{"formula": "strontium titanium trioxide", "sg": "Pm-3m, #221", "case": "cubic perovskite structure, in tension along [110], other stresses relaxed", "xc": "r2SCAN", "remark": "in r2SCAN the structure is unstable, or nearly so, even before it's strained; run without spin, though a magnetic state lies lower at the highest stress", "distance between the Sr-O neighbours that the load stretches most (at 12.5% tensile strain) [Å]": 3.108, "distance between the Sr-O neighbours that the load stretches most (at 15% tensile strain) [Å]": 3.177, "distance between the Sr-O neighbours that the load stretches most (at 17.5% tensile strain) [Å]": 3.246, "distance between the Sr-O neighbours that the load stretches most (at 20% tensile strain) [Å]": 3.315, "distance between the Sr-O neighbours that the load stretches most (at 22.5% tensile strain) [Å]": 3.384, "distance between the Sr-O neighbours that the load stretches most (at 25% tensile strain) [Å]": 3.453}